Calculated properties

Task: estimate the GGA-PBEsol result for thallium indium disulfide (R3m, rhombohedral) (remark: doubtful).
Answer: CBM effective mass 0.25 mₑ

Q: What does r²SCAN give for Na1 Rb1 Se1 Te1 (P3m1, trigonal)?
A: The CBM effective mass is 0.22 mₑ.

Q: What does HISS give for Bi1 Cd2 O6 Y1 (R3, rhombohedral)?
A: The CBM effective mass is 0.33 mₑ.

Task: estimate the HISS+SOC result for O6 Sn1 V2 (C2/c, monoclinic).
Answer: CBM effective mass 2.80 mₑ

Task: estimate the LDA (VWN) result for ScSI (R-3m).
Answer: CBM effective mass 2.24 mₑ

Task: estimate the r²SCAN result for B1 Ge1 Na1 O4 (I-4, tetragonal).
Answer: CBM effective mass 0.52 mₑ

Task: estimate the r2SCAN+D3(BJ) result for lithium metagermanate (P212121, orthorhombic).
Answer: CBM effective mass 0.51 mₑ

Q: What does r²SCAN give for Sr4Mg2SbAs3 (Cm) (remark: doubtful)?
A: The CBM effective mass is 0.35 mₑ.

Q: What does r²SCAN give for Ge3 S8 Sn1 (C2, monoclinic)?
A: The CBM effective mass is 0.52 mₑ.

Task: estimate the GGA-PBEsol result for Al1 Au1 Li1 Sc1 (F-43m, cubic).
Answer: CBM effective mass 0.83 mₑ

Task: estimate the r2SCAN+D3(BJ) result for O5 Te1 Ti3 (P31m, trigonal) (remark: doubtful).
Answer: CBM effective mass 2.38 mₑ

Task: estimate the OFR2 result for Ag4 O4 Pb1 Sr1 (C2, monoclinic).
Answer: CBM effective mass 0.66 mₑ